Computed values

At the DFT-r2SCAN level, S at the Σ7 (321)[-111] symmetric tilt grain boundary in fcc Rh (1.23 solute atoms per nm²) (remark: this method missed its lab check) shows a ΔE$_{seg}$ of the lowest-energy segregation site vs. the most stable bulk Rh site (negative = favourable) of -1.55 eV.
According to detailed balance with unit sticking on rev-vdW-DF2, Ni(Me-amd)2 adsorbed on Ni/Si-terminated NiSi(111) (Me-amd: N,N'-dimethylacetamidinate) (remark: this method missed its lab check on binding energies) has a desorption rate constant at 200 °C, log10(k/s⁻¹) of -28.4, a desorption rate constant at 300 °C, log10(k/s⁻¹) of -19.6 and a desorption rate constant at 400 °C, log10(k/s⁻¹) of -13.4.
At the r2SCAN+rVV10 level, the band of the O-H stretch of hydrogen-bonded OH bonded to Si (the highest in wavenumber of 3 such; one mode per cell) at the reacting site before the step O-H* + HfCl4 → O-HfCl3* + HCl on amorphous SiO$_{2}$ with 4.1 OH/nm² (A$_{cell}$ = 1.5 nm²) (remark: such values missed their lab check in r2SCAN+rVV10; one small patch, and a learned potential made the glass) shows a wave number (harmonic) of 3679 1/cm and a harmonic wavenumber ν̃ of the deuterated analogue (D instead of H) of 2682 1/cm.
According to HISS, an extra carbon atom in an interstitial position near the SiO$_{2}$/SiC(11-20) boundary (4H polytype) (0.9 Å into the 4H-SiC from interface 1, bonded to 1 C + 2 Si at charge +2, bonded to 1 C + 3 Si at charge -2) (remark: one site in one model; a lower state of another sort isn't counted; the defect moves or rebonds away from this site; the same calculation in HSE06 missed its lab check) has an effective electron correlation energy, U_eff, of the defect in charge state +1 of 0.94 eV and an effective electron correlation energy, U_eff, of the defect in charge state 0 of 3.32 eV.
At the r2SCAN+rVV10 level, a top Ga atom (originally bonded to 5 F) carrying 1 py (py = pyridine) on GaF$_{3}$(01-12) (5-fold-coordinated site) (A = 2.01 nm² per surface cell) shows a Bader charge of the Ga atom of 2.17 e, a Σq_Bader over the ligands of 0.23 e, a distance the Ga atom is displaced outwards of 0.33 angstrom, a shortest gallium–surface bond length of 1.89 angstrom and a number of remaining Ga–surface bonds of 5.
According to r2SCAN+rVV10//rev-vdW-DF2, scission of surface-bound Al(C$_{2}$H$_{5}$)$_{2}$F into surface-bound Al(C$_{2}$H$_{5}$)F and C$_{2}$H$_{5}$ on the Al/Ni termination of NiAl(110) (remark: the same calculation in rev-vdW-DF2 missed its lab check) has an activation energy from the adsorbed reactant of 0.21 eV and a transition-state energy relative to the gas-phase reactant of -1.46 eV.
At the r2SCAN with semicore states level, a Ga atom (bonded to 4 O at 1.81 to 1.85 Å) in a-InGaZnO$_{4}$ (quenched structure 6, no defects) (remark: such values missed their lab check; a learned potential made the glass) shows a NQCC C_Q for Ga-71 of 9.4 MHz.
According to DFT-HSE06, an As$_\text{i}$ center in ordered PbZr$_{0.5}$Ti$_{0.5}$O$_{3}$ (space group #160) (remark: the guest may have taken a host atom's site) has a d$_{NN}$(As–Ti) at q = -3 of 2.45 angstrom.
According to HSE06 on r2SCAN geometries, an O atom (bonded to 1 In, 1 Ga and 2 Zn; 3.95 Å from the defect) at interstitial H (charge -1; as a hydroxyl; nearest metals Ga at 2.3 Å, Zn at 2.4 Å, Zn at 2.5 Å, Zn at 2.6 Å and Zn at 2.6 Å) in amorphous mixed oxide of indium, gallium and zinc in the atomic proportions 1:3:6 (remark: such values missed their lab check; a learned potential made the glass; metals trap two of the electrons, and in HSE06 such forms are almost never as stable as charge +1; includes a lasting rearrangement of the glass) has a ¹⁷O quadrupolar coupling constant C_Q of -2.70 MHz.
At the scalar-relativistic r2SCAN level, a single gas-phase pair of neutral Al and Cd atoms (lowest-energy electronic state found) shows an energy spacing of the two most stable electronic configurations identified at an interatomic distance of 1.4 Å of 0.29 eV, an energy spacing of the two most stable electronic configurations identified at an interatomic distance of 1.5 Å of 0.10 eV, an energy spacing of the two most stable electronic configurations identified at an interatomic distance of 1.6 Å of 0.07 eV, an energy spacing of the two most stable electronic configurations identified at an interatomic distance of 1.8 Å of 0.41 eV, an energy spacing of the two most stable electronic configurations identified at an interatomic distance of 2 Å of 0.74 eV and an energy spacing of the two most stable electronic configurations identified at an interatomic distance of 2.4 Å of 0.83 eV.
According to transition-state theory on r2SCAN+rVV10, the reaction SiMe3Cl → C3H8ClSi* + H* (by C-H scission; SiMe3Cl = chlorotrimethylsilane) on Mo (110), bare (1.12 nm² periodic slab, gas held at 10 Pa) (remark: this method missed its lab check on sticking probabilities; assumes that the H is carried off; with estimated vibrations) has a log10 of net reaction events per site per second at 150 °C, disregarding competing reactions of 4.0, a log10 of net reaction events per site per second at 250 °C, disregarding competing reactions of 3.4, a log10 of net reaction events per site per second at 350 °C, disregarding competing reactions of 3.0 and a log10 of net reaction events per site per second at 450 °C, disregarding competing reactions of 2.7.
According to rev-vdW-DF2, the Ag_Si defect in the terminating Si plane of the C54 TiSi$_{2}$(111) surface (shortest axis a, longest axis c, silver relaxes out of the lattice site) (remark: this method missed its lab check on pure metals; the clean surface is partly reconstructed) has a substitutional formation energy E$_{form}$ (Ag supplied by solid silver, Si removed to solid silicon) of 0.73 eV and a segregation energy E$_{seg}$ with respect to the same type of site at a depth of 4.4 Å (negative if this site is favoured) of -1.19 eV.